First-principles data

| Crystal | Case | Functional | Remark | ¹⁷O quadrupole coupling constant (C_Q) [MHz] | EFG asymmetry parameter η |
|---|---|---|---|---|---|
| amorphous InGaZnO4 (cooled at 270 K/ps) | O atom (bonded to 2 Ga and 1 Zn; 3.31 Å from the defect) at interstitial H (charge -1; as H on metal; nearest metals Zn at 1.6 Å, Zn at 1.8 Å, In at 2.7 Å, Zn at 3.2 Å and Zn at 3.6 Å) | r²SCAN | such values missed their lab check; a learned potential made the glass; the structure isn't a minimum in HSE06; usually not the lowest form at this charge | 4.81 | 0.86 |